An atomically thin sheet of Se1 Te1 W1 (two layers, turned 180°, Te over W) was studied in HSE06, where its theoretical band-gap energy equals 1.23 eV.
Within PET-OMat-S (machine-learned potential), Cd1 Mg1 Pb1 Te4 Zn1 [Cm] (2 + 2 superlattice) is found to have a ΔEf of -0.48 eV/atom.
Within LDA, an atomically thin sheet of GeC (germanium carbide) is found to have an E_vac − E_CBM of 3.01 eV.
Mo1 Ta1 [P4/mmm] (3 + 3 superlattice) was studied in PBEsol, where its crystal density equals 14.02 g/cc, its mean nearest-neighbour distance equals 2.757 Å, its unit-cell parameter a equals 3.187 Å, its unit-cell edge length c equals 9.686 Å, its Mo–neighbour distance averaged over the 8 closest atoms equals 2.741 Å and its Ta–neighbour distance averaged over the 8 closest atoms equals 2.805 Å.
ordered FeSe₀.₅Te₀.₅ [P6̄m2] was studied in PBE, where its unit-cell parameter a equals 4.000 Å, its unit-cell edge length c equals 5.057 Å, its crystal density equals 7.542 g/cc, its mean nearest-neighbour distance equals 2.521 Å and its Fe–neighbour distance averaged over the 8 closest atoms equals 2.607 Å.
ordered Al₀.₅Ga₀.₅As [P3m1] (3 + 3 superlattice) was studied in PBEsol, where its harmonic average of the effective mass of holes over crystal directions equals 0.167 m0.
Al1 Ga2 P3 [P3m1] was studied in PBEsol, where its effective mass of electrons equals 0.36 m0.
C1 N1 Nb1 Ta1 [P3m1] (2 + 2 superlattice) was studied in PBE+SOC, where its density of electronic states g(E) within roughly 0.4 eV on either side of the Fermi level equals 0.365 states/eV per atom.